Simulation summary

amorphous InGaZnO4 with a low mass density of 5.53 g cm⁻³, O atom (bonded to 1 Ga and 2 Zn; 3.39 Å from the defect) at an O vacancy (charge 0; the missing O was bonded to 2 In and 1 Ga; nearest metals Ga at 1.8 Å, In at 1.8 Å, In at 2.7 Å, Ga at 2.9 Å and Zn at 3.3 Å) by HSE06 on r²SCAN geometries (remark: such values missed their lab check; a learned potential made the glass) → ¹⁷O quadrupole coupling C_Q (eQV_zz/h) 4.93 MHz